Simulation summary

GaAlP2 in Pmm2 by DFT (PBEsol) → total (electronic + ionic) dielectric constant 11.5